Computed values

r²SCAN+rVV10 run on SrAuN (space group C2/m) finished: crystal density = 7.73 g/cm3, energy above the lowest-energy combination of other phases = 158 meV/atom, cohesive energy E_c = 4.08 eV/atom, Fermi-level density of states = 0.25 per eV per atom
r²SCAN run on Rh4Ge5 (space group P-4c2) finished: crystal density = 8.93 g/cm3, energy above the lowest-energy combination of other phases = 5 meV/atom, cohesive energy E_c = 5.06 eV/atom, Fermi-level density of states = 0.06 per eV per atom